{"compound": "K3Re2OBr10", "space_group": "No. 139", "system": "-3% uniaxial deformation along [001]", "method": "PBEsol", "cell length a [angstrom]": 7.480, "unit-cell edge length c [angstrom]": 17.15, "volumetric mass density [g/cc]": 4.516, "mean nearest-neighbor separation [angstrom]": 2.563, "shortest O nearest-neighbour distance [angstrom]": 1.832, "longest O bond length in the first coordination shell [angstrom]": 1.832}